Simulation summary

ordered Ga0.25Al0.75Sb (P-43m), Va_Ga | HSE06 (remark: further charges may be stable) | transition level above valence band (-2/-3) 0.84 eV | transition level below conduction band (-2/-3) 0.29 eV